Simulation summary

Compound	Case	Functional	Remark	DH_298 (bond dissociation enthalpy) [kJ/mol]
gas-phase reaction InH3(NHMe2) → InH3 + HNMe2	-	CCSD(T)//PBE0-D3(BJ)	-	92.0
gas-phase reaction Ru(PhEt)(tBu-dad) → Ru(PhEt) + tBu-dad	PhEt: ethylbenzene, tBu-dad: 1,4-di-tert-butyl-1,4-diazabutadiene	ωB97M(2)//PBE0-D3(BJ)	not checked against measurements; the functionals disagree widely	389.7